CsSc(SeO$_{3}$)$_{2}$ (space group Pnma) by r2SCAN+rVV10 -> modulus of rigidity 19 GPa, Young's modulus E 49 GPa
LiTl$_{3}$O$_{2}$ (space group P-1) by r2SCAN -> volumetric mass density 8.85 g/cm³, E$_{compound}$ − E$_{competing}$ phases 87 meV atom⁻¹, cohesive energy per atom 3.15 eV atom⁻¹
Na2Mg(CO3)2 (space group R-3) by r2SCAN -> hole polaron level above the VBM 2.46 eV, stabilisation energy of the self-trapped hole relative to the delocalised hole 1.148 eV
ZrSnS$_{3}$ (space group Pnma) by r2SCAN -> modulus of rigidity 16 GPa, Young's modulus E 40 GPa
ordered Mg$_{0.875}$Cd$_{0.125}$Zn$_{2}$As$_{2}$ (space group C2/m) by B3LYP -> volume per atom 20.3 Å³/atom
Nb$_{2}$WSe$_{2}$S$_{4}$ (space group Cm) by r2SCAN+D4 -> E$_{exfol}$ 20.6 meV/Å², exfoliation energy E$_{exf}$ (dispersion term omitted) 5.61 meV/Å²
HoFe3(BO3)4 (space group R32) by r2SCAN+U (on a learned potential's structures, which DFT didn't relax again where its forces were small, with any size correction from that potential's own relaxations) -> interstitial H migration barrier along the lowest-energy path 0.873 eV
H-type La$_{2}$Si$_{2}$O$_{7}$ (space group P-1), F in an interstitial position by the study of a defect in DD-RSH-CAM (in r2SCAN's lattice) -> depth of the defect donor level below the conduction band edge (DD-RSH-CAM functional) 5.60 eV, defect acceptor level above the VBM (DD-RSH-CAM) 2.93 eV, DD-RSH-CAM depth of the defect's deepest level from the nearer band edge 2.93 eV